When orthorhombic Y2PtAgAl4 (space group Amm2) is calculated with r2SCAN, the reflectance at 450 nm is 53 %, the reflectance at 550 nm is 55 %, the reflectance at 633 nm is 56 % and the reflectance at 650 nm is 56 %.

When orthorhombic Sc6Ag5Bi (space group Immm) is calculated with r2SCAN, the reflectance at 450 nm is 40 %, the reflectance at 550 nm is 40 %, the reflectance at 633 nm is 43 % and the reflectance at 650 nm is 43 %.